* InSmBa2Se5 (Cmc21): r²SCANh (remark: 4f levels left out) calculated E_gap 2.1 eV
* orthorhombic FeYO3 (Pnma), geometry: r2SCAN+U: PBEsol+DMFT at 600 K, paramagnetic calculated E_gap 3.2 eV; vs expt.: band gap = 2.6 eV (n-type)